Calculations on CeB5C (space group P4mm) with PBE yield a volume of 9.5 Å³ per atom.

Experiment gives TaS2 (P63/mmc) a = 3.34 Å (2H) and a density of 6.86 g/cm³ (hexagonal). Calculations on 2H-TaS2 (space group P6_3/mmc, #194) with PBE+D3(BJ) yield a lattice constant a of 3.301 Å, a lattice constant c of 12.04 Å, a density of 7.162 g/cm³, a mean distance to the nearest neighbour of 2.467 Å, a shortest distance from Ta to its first shell of neighbours of 2.467 Å and a longest distance from Ta to its first shell of neighbours of 2.467 Å.